Calculated properties

At the WC level, the (100) Ba2GaAsP surface [Pmmn, orthorhombic] (8.6 Å thick film) shows a valence band maximum below the vacuum level of 3.75 eV.
At the DFT-HSE06 level, the (010) Sn2Se3 surface [Pnma, orthorhombic] (8.0 Å thick film) (remark: doubtful: the cells may differ in a second way, such as a distortion that only some of them made, so their differences needn't come from the stated change) shows a valence band maximum below the vacuum level of 6.08 eV.